Q: What does r²SCAN molecular dynamics give for the Si primary knock-on atom (PKA) in SiC (P6_3mc) (4H, PKA on one of the inequivalent sites of the polytype, 4 C bonded neighbours, cell of 192 atoms at 0 K, kick ≈3° off [11-20], 37° off a bond direction, line misses the Si atom 3.1 Å ahead by 0.2 Å, one run at a recoil energy of 56.3 eV)?
A: The PE at 3.44 fs, referenced to the perfect lattice is 5.95 eV, the PE at 5.2 fs, referenced to the perfect lattice is 10.80 eV, the PE at 7.71 fs, referenced to the perfect lattice is 14.46 eV, the PE at 11.21 fs, referenced to the perfect lattice is 26.40 eV, the PE at 16.75 fs, referenced to the perfect lattice is 23.86 eV and the PE at 24.91 fs, referenced to the perfect lattice is 29.53 eV.

Q: What does RPBE on rescaled r²SCAN geometries give for a free-standing 1.13 nm thick (112) film of NbAs (I41md) (10 atomic layers, unlike faces with the top one Nb-terminated, with 3.2 H atoms/nm² adsorbed in an ordered layer on the top face) (remark: functionals differ widely on its moments; a lower magnetic state may have been missed)?
A: The N(EF) per atom of the conductor is 0.696 states/(eV atom).

Q: What does HSE06//r²SCAN+rVV10 give for a single Zr atom adsorbed on clean AlN(10-10) (remark: the same calculation in r2SCAN+rVV10 missed its lab check on barriers; assumes that the spin changes freely along the path)?
A: The ΔE_hop, easy direction is 0.891 eV and the ΔE_hop, second easiest direction is 2.819 eV.

Q: What does HSE06 hybrid DFT give for a V_O–2H complex near the o-Hf0.5Zr0.5O2(100)/a-SiO2 interface (0.6 Å deep in a-SiO2, measured from interface 1) (remark: one site in one model)?
A: The total spin magnetization in charge state 0 is 0.00 μ_B.